First-principles data

r²SCAN+rVV10 run on β-ZrF₄ (100) surface, reaction Zr* + F* + H2O(g) → Zr(OH)* + HF(g) at a top Zr atom (originally bonded to 6 F), 1.54 nm² supercell (remark: not checked against measurements) finished: reaction energy of the ligand's uptake = 0.27 eV
ωB97M-V//r²SCAN+rVV10 run on SnF₄ surface with (001) orientation, reaction SnH2* + F* + H2(g) → SnH3* + HF(g) at a top Sn atom (originally bonded to 6 F), 1.65 nm² supercell (remark: not checked against measurements; a state may be metastable) finished: reaction energy of the ligand's uptake = 1.18 eV
r²SCAN+rVV10 run on α-AlF3(01-12) with one added AlF3 unit, reaction Al* + F* + CH3COOH(g) → Al(CH3COO)* + HF(g) at the added Al atom (originally bonded to 5 F), 1.92 nm² cell (remark: not checked against measurements; a state may be metastable) finished: reaction energy of the ligand's uptake = -0.46 eV
r²SCAN+rVV10 run on BaF₂ surface with (111) orientation, reaction Ba* + PMe3(g) → Ba(PMe3)* at a top Ba atom (originally bonded to 7 F), 1.48 nm² supercell (remark: not checked against measurements) finished: reaction energy of the ligand's uptake = -0.58 eV
r²SCAN+rVV10 run on W(110) with an adatom, reaction W(CO)5* + CO(g) → W(CO)6* at the added W atom (originally bonded to 4 W), 1.77 nm² cell (remark: not checked against measurements; a state may be metastable) finished: reaction energy of the ligand's uptake = -0.95 eV
RPBE//r²SCAN+rVV10 run on fluorinated (1̄11) facet of m-ZrO₂ carrying 18.0 F per square nanometre, reaction Zr* + DME(g) → Zr(DME)* (DME = 1,2-dimethoxyethane) at a top Zr atom (originally bonded to 6 F; already out on the surface, 6.4 Å from its lattice site), reconstructed surface, 1.33 nm² cell (remark: not checked against measurements; includes a rearrangement of the surface; the surface has many rebuilt forms, and lower ones may exist; the surface is metastable, as it has a lower form) finished: reaction energy of the ligand's uptake = 0.19 eV
RPBE//r²SCAN+rVV10 run on fluorinated α-phase Al₂O₃(0001) with 15.3 F per square nanometre, reaction Al* + F* + NH3(g) → Al(NH2)* + HF(g) at a top Al atom (originally bonded to 3 O and 3 F), 1.37 nm² supercell (remark: not checked against measurements) finished: reaction energy of the ligand's uptake = 0.92 eV
rev-vdW-DF2//r²SCAN+rVV10 run on CaF₂ surface with (111) orientation, reaction Ca(C2H5)* + F* + C2H6(g) → Ca(C2H5)2* + HF(g) at a top Ca atom (originally bonded to 7 F), 1.52 nm² supercell (remark: not checked against measurements) finished: reaction energy of the ligand's uptake = 3.30 eV
r²SCAN+rVV10 run on β-ZrF₄ (100) surface, reaction Zr(CH3COO)3* + F* + CH3COOH(g) → Zr(CH3COO)4* + HF(g) at a top Zr atom (originally bonded to 6 F), 1.54 nm² supercell (remark: not checked against measurements; a state may be metastable) finished: reaction energy of the ligand's uptake = 0.81 eV
HSE06-D3(BJ)//r²SCAN+rVV10 run on GaN(0001) with three Cl for every four top Ga atoms, reaction GaBr* + Cl* + HBr(g) → GaBr2* + HCl(g) at a top Ga atom (originally bonded to 3 N and 2 Cl), 1.05 nm² supercell (remark: not checked against measurements; the polar slab has an unscreened field) finished: reaction energy of the ligand's uptake = -0.15 eV
rev-vdW-DF2//r²SCAN+rVV10 run on GaF₃(011̄2) surface at its five-coordinated site, reaction Ga* + F* + CF3COOH(g) → Ga(CF3COO)* + HF(g) at a top Ga atom (originally bonded to 5 F), 2.01 nm² supercell (remark: not checked against measurements) finished: reaction energy of the ligand's uptake = -0.87 eV
r²SCAN+rVV10 run on bare CoO(100), reaction Co* + Hacnac(g) → Co(acnac)* + H* (on O) (acnac = 4-iminopent-2-en-2-olate) at a top Co atom (originally bonded to 5 O), 1.42 nm² cell (remark: not checked against measurements; another spin state is close in energy) finished: reaction energy of the ligand's uptake = -1.30 eV
HSE06-D3(BJ)//r²SCAN+rVV10 run on surface-fluorinated bixbyite In₂O₃(111) (F coverage: 3.4 atoms/nm²), reaction In(CH3COO)* + F* + CH3COOH(g) → In(CH3COO)2* + HF(g) at a top In atom (originally bonded to 3 O and 3 F), 1.78 nm² supercell (remark: not checked against measurements; a state may be metastable) finished: reaction energy of the ligand's uptake = -0.18 eV
r²SCAN+rVV10 run on bare (0001) surface of hexagonal La₂O₃, reaction LaCl3(CO)* + CO(g) → LaCl3(CO)2* at a top La atom (originally bonded to 6 O), 1.20 nm² supercell (remark: not checked against measurements; a state may be metastable; the last uptake includes an O atom's return to its site) finished: reaction energy of the ligand's uptake = -0.04 eV
rev-vdW-DF2//r²SCAN+rVV10 run on CrF₃(011̄2) surface at its five-coordinated site, reaction Cr* + F* + Sn(acac)2(g) → Cr(acac)* + SnF(acac)(g) at a top Cr atom (originally bonded to 5 F), 1.27 nm² supercell (remark: not checked against measurements; its electronic state is in doubt) finished: reaction energy of the ligand's uptake = -1.62 eV